First-principles data

Formula & System & Functional & Remark & Core-level Mo 3d5/2 binding energy (from the Fermi level, calibrated to one measured line) [eV] & Core-level Mo 3d5/2 binding-energy shift (relative to the substrate's own line) [eV] & Initial-state part of the Mo 3d5/2 shift (relative to the substrate's own line) [eV] & Final-state (screening) part of the Mo 3d5/2 shift (relative to the substrate's own line) [eV] \\
\hline
bare Mo(110) & surface Mo atom (bonded to 2 H and 10 Mo; 0.1 Å above the adsorbate-free surface's top heavy atom) beside intact adsorbed H2, coverage 0.89 per nm² & r²SCAN ΔSCF on r²SCAN+rVV10 geometries & at best metastable, as a reacted form is lower & 227.55 & -0.34 & -0.27 & -0.07 \\